r2SCAN+rVV10 gives Nb2WMo2O14 [C2/c] a formation energy of -2.42 eV per atom.
r²SCAN predicts that hexagonal Cd₂Hf₅N₄ [P6₃/mmc] has a formation energy of -1.40 eV per atom.